Computed values

* KReO4 (I41/a), (101) surface: r2SCAN meta-GGA E_surf 0.22 J m-2
* MnCo (Pm-3m), (100) surface: r2SCAN meta-GGA E_surf 2.33 J m-2
* NiCo₄Zr₅ (103) (No. 123): r2SCAN meta-GGA E_surf 2.15 J m-2
* FeLuB₄ (111) (No. 55): r2SCAN meta-GGA E_surf 2.63 J m-2
* SiI₂Br (011) (No. 62): r2SCAN+rVV10 E_surf 0.11 J m-2
* CuGe2P3 (Cc), (13-1) surface: r2SCAN meta-GGA (remark: may be polar) E_surf 0.92 J m-2
* PbSiF₆ (lead fluorosilicate) (No. 166), (10-10) slab: r2SCAN meta-GGA E_surf 0.32 J m-2
* La2AgAuCd (Cmmm), (311) surface: r2SCAN meta-GGA E_surf 0.84 J m-2
* orthorhombic beryllium silicon nitride (320): r2SCAN+rVV10 (remark: may be polar) E_surf 3.05 J m-2
* RbNaPbO3 (Cmcm), (131) surface: r2SCAN+rVV10 E_surf 0.68 J m-2
* Al₃Ti₁₀Sb₃ (001) (No. 42): r2SCAN meta-GGA E_surf 1.62 J m-2
* LiNb6Cl19 (Pmma), (101) surface: r2SCAN+rVV10 (remark: may be polar) E_surf 0.17 J m-2
* Ca2Cd3Sn6 (Cmcm), (010) surface: r2SCAN meta-GGA E_surf 0.46 J m-2
* Sc₃PbN₂ (10-12) (No. 194): r2SCAN+rVV10 E_surf 1.66 J m-2
* monoclinic Cu2GeS3 (Cc), (010) surface: r2SCAN+rVV10 E_surf 0.64 J m-2
* Al₂CaAs₂O₇ (11-20) (No. 155): r2SCAN meta-GGA E_surf 0.82 J m-2